First-principles data

| compound | system | theory | remark | result |
|---|---|---|---|---|
| gas-phase dissociation MeN=CH2 → CH3NCH + H | parent molecule: N-methylmethanimine | B2GP-PLYP-D3(BJ)//ωB97X-D3(BJ) | not checked against measurements | 0 K bond dissociation energy 4.00 eV |
| isolated slab with 4 metal-atom layers built from bulk ferroelectric Pca21 Hf0.5Zr0.5O2 in the (011) orientation | 3 H2O adsorbed per side and 1 H⁺ moved to the negative side from the positive side for every 37 Å², alternately stacked Hf and Zr planes, polar direction parallel to c | one-shot HSE06 on r2SCAN+rVV10 orbitals and geometries | this method missed its lab check; sensitive to the arrangement of H; the k-mesh can miss a band edge | IP (bulk VBM, P⁺ surface) 7.63 eV; E_vac − E_VBM(bulk) at the negative polar surface 6.79 eV |